Q: What does r2SCAN+rVV10 give for an unsupported 6-cation-layer ZrO$_2$ (010) slab cleaved from the centrosymmetric orthorhombic Pbcn phase (indexed on a 5.0 × 5.6 × 5.2 Å cell, with 1 H2O taken up on each face per 26 Å² cell) (remark: not checked against measurements; the Pbcn crystal isn't quite a minimum; it may have no barrier to the lower form; only metastable)?
A: The cation layer 1 effective coordination number (layers numbered from the surface, mean of top and bottom) is 5.2, the cation layer 2 effective coordination number (layers numbered from the surface, mean of top and bottom) is 5.7 and the cation layer 3 effective coordination number (layers numbered from the surface, mean of top and bottom) is 5.8.